Calculated properties

CH3F adsorbed on bare Si(100), with buckled dimers (p(2×2)), coverage 0.85 per nm², intact
functional: RPBE-D3//r2SCAN+rVV10
remark: the same calculation in r2SCAN+rVV10 missed its lab check
adsorbate binding energy Eb (more negative = stronger binding): -0.23 eV

H-passivated Ge(100)-2×1 surface made up of H–Ge–Ge–H dimers, band of the antisymmetric C-H stretch of CH3 bonded to N (2 modes per cell) at the reacting site after the step Ge-H* + SiMe3(NMe2) → Ge-NMe2* + SiHMe3, 1.3 nm² cell
functional: DFT-PBEsol
remark: the product may have lower forms
⟨d⟩ of the stretching bonds: 1.105 angstrom

reaction HfF2(OH)2(g) → HfF(OH)2(g) + F(g)
functional: B2GP-PLYP-D3(BJ)//ωB97X-D3(BJ)
remark: not checked against measurements
energy required to break the bond at T = 0 K: 6.93 eV

half-monolayer (2×1) phase of O in triply coordinated sites on Mo(110), surface Mo atom (bonded to 2 O and 10 Mo, and to O of the adsorbate; 1.1 Å below the adsorbate-free surface's top heavy atom) beside intact adsorbed AlMe2(OiPr), coverage 0.89 per nm²
functional: r2SCAN ΔSCF on r2SCAN+rVV10 geometries
remark: its lab check passed, but had no case like this; at best metastable, as a reacted form is lower
molybdenum 3d5/2 electron binding energy below the Fermi level after calibration against a single experimental peak: 228.38 eV
Mo 3d5/2 core-level shift with respect to the substrate line: 0.48 eV
initial-state part of BE(Mo 3d5/2) − BE(substrate Mo 3d5/2): 0.57 eV
core-hole screening contribution to the Mo 3d5/2 BE shift relative to the substrate signal: -0.09 eV

surface reaction Al(CH3CH(CH2)CH3)2Cl(ads) → Al(CH3CH(CH2)CH3)Cl(ads) + CH3CH(CH2)CH3(ads) on RhAl(110) with mixed Al/Rh termination
functional: RPBE//rev-vdW-DF2
transition-state energy referenced to the vapour-phase reactant: 0.08 eV

amorphous SiO2 with 4.1 OH per nm², reaction Mo(cht)(CO)3 → Mo(cht)(CO)2* + CO (Mo(cht)(CO)3 = tricarbonyl(cycloheptatriene)molybdenum) at a full inhibitor layer of (dimethylamino)trimethylsilane (bound by SiMe3(NMe2) + H* → SiC3H9* + C2H7N; 2.8 per nm²), less one molecule per cell,, 1.45 nm² cell
functional: HSE06-D3(BJ)//r2SCAN+rVV10
remark: not checked against measurements; from a constrained structure, not a true saddle; one patch of a glass that a learned potential made; the slab has a lower form
apparent barrier (transition state vs. separated reactants): 1.24 eV
barrier height measured from the adsorbed state: 2.07 eV
ΔETS, inhibited minus uninhibited surface, each at its best site: 0.67 eV

the gas-phase dissociation CrF5 → CrF4 + F
functional: ωB97M-V//ωB97X-D3(BJ)
remark: not checked against measurements
energy required to break the bond at T = 0 K: 0.98 eV

the asymmetric 42° grain boundary (1 0 0)/(3 2 0) in δ-Ni2Si
functional: RPBE
remark: not checked against measurements; may depend on the cell's size
grain-boundary energy γGB: 0.86 J/m2

Cl-adsorbed monolayer MoS2 at a coverage of 11.5 Cl nm⁻², reaction 1/2 Cl2(g) → Cl(surface), 1.40 nm² cell
functional: RPBE//r2SCAN+rVV10
remark: not checked against measurements; a rebuilt layer, which a real surface needn't reach
average ΔE of reaction over the coverage range from zero to the present coverage: 0.32 eV
coverage-averaged reaction energy, 8.6 nm⁻² → this coverage: 0.18 eV

C5H4CH3(ads) layer on the Rh(211) slab, 1.78 nm² cell
functional: optB88-vdW//rev-vdW-DF2
remark: not checked against measurements; a forced packing, past saturation
ΔEf per adsorbate at 3.9 nm^-2 vs. CH4(g) and H2(g), mean: 5.21 eV
ΔEf per adsorbate at 4.5 nm^-2 vs. CH4(g) and H2(g), mean: 5.46 eV

gaseous Sn(SH), name: (sulfanyl)tin
functional: PBE0-D3(BJ)//ωB97X-D3(BJ)
remark: not checked against measurements
ionization energy without geometry relaxation: 7.08 eV
AIE: 7.05 eV
electron affinity (vertical): 1.04 eV
adiabatic EA: 1.18 eV
anion vertical electron detachment energy (VEDE): 1.24 eV

gaseous CoH2Cl⁺, quartet, rearranged, cation of: chlorodihydridocobalt
functional: ωB97X-D3(BJ)
zero-point vibrational energy: 0.406 eV